[LDA] MgZnO2 (magnesium zinc oxide) [R-3m]: ΔH_f = -2.38 eV atom⁻¹
[PBE] ZnSnO2 (zinc tin oxide) [Pm], (001) biaxial strain, ε = +1.5%: atomic volume = 15.9 Å^3/atom
[LDA] Sb2Te3, freestanding sheet, strained -1.5% along both in-plane axes (remark: without LO-TO splitting): highest-frequency Γ mode without LO–TO splitting = 185 cm^-1
[PBE] NaLiB2O4 [I-4], -1.2% uniaxial deformation along [110]: m_h* (harmonic average over directions) = 3.528 m_e, strain-induced change in total energy = 0.734 meV atom⁻¹, uniaxial stress (tension positive) = -2.181 GPa
[PBE+U] KV3Ge2O9 [P63/mmc]: ΔH_f = -2.38 eV atom⁻¹
[PBE+D3(BJ)] W2Se3Te [P3m1]: m_h* (harmonic average over directions) = 0.956 m_e
[PBE] HfSi2O6 [C222], +3.6% shear strain between [100] and [001] (remark: doubtful): m_h* (harmonic average over directions) = 1.978 m_e
[PBEsol] Co-Al compound Co3Al4 [C2/m]: ΔH_f = -0.44 eV atom⁻¹